compound & space group & case & method & remark & result & measured \\
\hline
ordered Ge0.5Si0.5S2 & I-4, tetragonal & - & r2SCAN & - & average volume per atom 23.3 Å^3/atom & - \\
ordered Mg0.4Cd0.6Te0.2S0.8 & I-4m2, tetragonal & point defect Al_Mg, in the growth that favours it most & r2SCAN+rVV10 with HSE06 band edges & - & formation energy in the +1 charge state with the Fermi level at the valence band maximum -0.94 eV; formation energy in the 0 charge state with the Fermi level at the valence band maximum 0.79 eV & - \\
RbBa2(N3)5 (10-2) & P2/c, monoclinic & outermost layer N, subsurface N and Ba, from the bulk band edges & HSE06 & - & conduction band minimum below the vacuum level 1.24 eV & - \\
rock-salt GaN (100) & Fm-3m, cubic & outermost layer GaN, subsurface GaN, from the bulk band edges & r2SCAN & - & conduction band minimum below the vacuum level 3.66 eV & GaN (wurtzite, P63mc): electron affinity = 4.1 eV (298 K) \\
Mg2(BO3)F & Pnma, orthorhombic & point defect V_B & HSE06 & - & double donor level (+/2+) above Ev 0.06 eV; double donor level (+/2+) below Ec 6.48 eV; transition level (−/+) above Ev 2.62 eV; transition level (−/+) below Ec 3.92 eV; double acceptor level (2−/−) above Ev 3.45 eV; double acceptor level (2−/−) below Ec 3.09 eV & - \\
MgCd7Te8 & F-43m & Te vacancy, site 16e at 0.62 0.62 0.62 & HSE06 & further charges may be stable & transition level (0/2+) above Ev 1.05 eV; transition level (0/2+) below Ec 0.71 eV & - \\
Sr2TeF2 & I4/mmm & Sr vacancy & r2SCAN with HSE06 band edges & further charges may be stable & unpaired-electron count n_unp at a net charge of -1 1; unpaired-electron count n_unp at a net charge of -2 0.00 & - \\
α-Al2O3 & R-3c & Ca on Al's site next to Ca on Al's site & PBE0 & - & acceptor level (−/0) above Ev 1.88 eV; double acceptor level (2−/−) above Ev 2.22 eV & - \\
BaAu2GeSe4 (010) & I222, orthorhombic & outermost layer 2 Se, subsurface BaAu2Ge, from the bulk band edges & r2SCAN+rVV10 & - & conduction band minimum below the vacuum level 4.52 eV & - \\
h-BN & P63/mmc, hexagonal & point defect Sb_B & DD-RSH-CAM & - & zero-phonon line (ZPL) for electron capture at q = +1 5.38 eV; lattice reorganization energy λ (e⁻ capture, initial q = +1) 0.86 eV; average phonon energy ⟨ħω⟩ for electron trapping at a defect of charge +1 88 meV; HR factor S, lower limit (e⁻ capture, charge state +1) 9.8; classical electron capture barrier for charge state +1 5.91 eV; emission peak energy for radiative electron capture in charge state +1 4.52 eV & - \\
PtOF2 & Pca21, orthorhombic & point defect O_i, in equilibrium with the phases into which the crystal would decompose & r2SCAN+rVV10 with HSE06 band edges & - & formation energy with the Fermi level at midgap 2.96 eV & - \\
cubic Y2O3 & - & Ge_Y–Al_Y pair & PBE0 & - & double donor level (+/2+) above Ev 1.31 eV; transition level (−/+) above Ev 3.98 eV & - \\